| compound | system | functional | remark | infrared intensity (per cell, field normal to the surface) [km/mol] |
|---|---|---|---|---|
| otherwise H-covered Si(110) | band of the bend of SiH bonded to three Si (4 modes per cell) at the reacting site before the step SiH2Cl2(g) → SiH2Cl* + Cl* (at two bonded surface atoms (bare Si and bare Si)), 1.3 nm² cell | rev-vdW-DF2 | not checked against measurements | 2.2 |
| SiO2 (amorphous, surface OH: 4.1 nm⁻²) | band of the antisymmetric deformation of CH3 bonded to C (2 modes per cell) at the reacting site after the step O-H* + Si(nPr)Cl3 → O-Si(nPr)Cl2* + HCl, 1.5 nm² cell | GGA-PBEsol | not checked against measurements; one small patch, and a learned potential made the glass; the product may have lower forms | 6.7 |